Computed values

## orthorhombic ZrOF2 (space group #29)
HSE06 results
electronic permittivity: 3.03
refractive index: 1.74
birefringence: 0.204
reflectance below the gap: 0.073
electronic polarisability: 4.71 Å³ per formula unit

## tetragonal YBiAs2O8 (space group #119)
r2SCAN results
electronic permittivity: 3.87
ionic permittivity: 12.5
refractive index: 1.97
birefringence: 0.113
reflectance below the gap: 0.106
electronic polarisability: 19.1 Å³ per formula unit

## monoclinic AuLiI4 (space group #14)
r2SCAN and r2SCAN+rVV10 results
electronic permittivity: 7.84
ionic permittivity: 3.77
refractive index: 2.80
birefringence: 0.708
reflectance below the gap: 0.224
electronic polarisability: 33.1 Å³ per formula unit

## hexagonal GaMnY3S7 (space group #173)
r2SCAN and HSE06 results
electronic permittivity: 6.41
ionic permittivity: 9.81
refractive index: 2.53
birefringence: 0.058
reflectance below the gap: 0.188
electronic polarisability: 38.4 Å³ per formula unit

## chalcopyrite AlAgS2
HSE06 results
electronic permittivity: 5.03
refractive index: 2.24
birefringence: 0.068
reflectance below the gap: 0.147
electronic polarisability: 11.6 Å³ per formula unit
expt.: refractive index = 2.3 (chalcopyrite)

## Ca2Ga2Se2S3 (space group P-3m1)
HSE06 results
electronic permittivity: 5.27
refractive index: 2.30
birefringence: 0.133
reflectance below the gap: 0.155
electronic polarisability: 30.3 Å³ per formula unit

## monoclinic TiGd4O4Se4 (space group #12)
HSE06 results
electronic permittivity: 6.62
refractive index: 2.57
birefringence: 0.570
reflectance below the gap: 0.194
electronic polarisability: 39.9 Å³ per formula unit

## tetragonal GdOBr (space group #129)
HSE06 results
electronic permittivity: 4.03
refractive index: 2.01
birefringence: 0.121
reflectance below the gap: 0.112
electronic polarisability: 7.32 Å³ per formula unit